## NRu2Zr (#129), lattice fixed to that of ZrNb2N
HSE12s results
magnetization M: 0.56 μ_B/atom

## Co4Ga4TaTi3 (#25)
HISS results
magnetization M: 0.68 μ_B/atom

## CrGa (#4), lattice fixed to that of CrSn
TM results
magnetization M: 0.00 μ_B/atom

## Mn2CoPd3 (Cmmm)
optB88-vdW results
magnetization M: 1.70 μ_B/atom